Calculated properties

| Formula | Space group | Case | Theory | Remark | Principal ¹⁷⁷Hf hyperfine value (smallest in size) [MHz] | Principal ¹⁷⁷Hf hyperfine value (middle in size) [MHz] | Principal ¹⁷⁷Hf hyperfine value (largest in size) [MHz] |
|---|---|---|---|---|---|---|---|
| monoclinic hafnia | P21/c, #14 | substitutional Y on the Hf site adjacent to substitutional In on the Hf site (Y_Hf–In_Hf), charge -1, spin 1/2, about C1 symmetry, nucleus: Hf with 7 O at 2.03 to 2.24 Å, 2.13 Å from the atom with the most spin | HSE06 | this charge is never the stable one; the isotropic part lacks core polarization | -16.3 | -16.8 | -17.2 |